DFT results

When Pd2PtHf (P4/mmm, No. 123) is calculated with AM05, the density of states within about 0.4 eV of the Fermi level is 0.341 states/eV per atom. When VIr2Al8 (Immm) is calculated with HSE06 hybrid DFT, the density of states within about 0.4 eV of the Fermi level is 0.126 states/eV per atom.